Simulation summary

Compound  System  Method  Remark  Result
TiN(111), with a full layer of NH in the places of the next N  surface Ti atom (bonded to 3 N, and to 2 F of the adsorbate; 1.0 Å above the adsorbate-free surface's top heavy atom) beside reacted XeF2 (split into Xe (with no bond to the surface) and 2 × F (on Ti)), coverage 1.08 per nm²  RPBE ΔSCF on r2SCAN+rVV10 geometries  its lab check passed, but had no case like this; an idealized termination; its calibration, in a metal, may not carry over; other products may be lower  E_B(Ti 2p3/2) (E_F = 0, calibrated to one experimental line) 456.12 eV
clean anatase TiO₂(101)  surface Ti atom (bonded to 5 O, and to F of the adsorbate; 0.7 Å below the adsorbate-free surface's top heavy atom; one of 2 alike) beside intact adsorbed SiF4, at a coverage of 0.86/nm²  HSE06 ΔSCF on r2SCAN+rVV10 geometries  its lab check passed, but had no case like this; its calibration, in a metal, may not carry over; at best metastable, as a reacted form is lower; less sure for a transition metal in a compound  Ti 2p3/2 binding energy (referenced to the vacuum level of the adsorbate-free surface, calibrated to one measured line) 463.72 eV